First-principles data

The reaction SiH2Cl2(g) → SiHCl2* + H* (dissociative adsorption) at the two atoms of one dimer (bare Si and bare Si) on clean strained Si(001)-(2×1), ε∥ = −1.5% (cell cross-section 2.29 nm² parallel to the surface) was studied in r2SCAN+rVV10, where its TS distance between the two Si atoms that become bonded equals 2.82 Å, its R(H-Si) in the transition-state geometry, new bond equals 1.65 Å, its transition-state interatomic distance of the Si–H bond broken in the reaction equals 1.63 Å and its lower bound on the size of the imaginary frequency along the reaction coordinate at the TS equals 80 cm^-1. The reaction SiCl3CH3(g) → SiCl2CH3* + Cl* (dissociative adsorption) at two neighbouring atoms of a step's edge (bare Si and bare Si) on otherwise hydrogen-covered (000-1) face of 4H-SiC with bilayer steps (cell cross-section 2.62 nm² parallel to the surface) was studied in r2SCAN+rVV10, where its TS distance between the two Si atoms that become bonded equals 3.73 Å, its R(Cl-Si) in the transition-state geometry, new bond equals 2.80 Å, its transition-state interatomic distance of the Si–Cl bond broken in the reaction equals 2.09 Å and its lower bound on the size of the imaginary frequency along the reaction coordinate at the TS equals 42 cm^-1.